DFT results

[DFT (PBEsol)] Pt4La4Sr in I4/m: bulk modulus = 54 GPa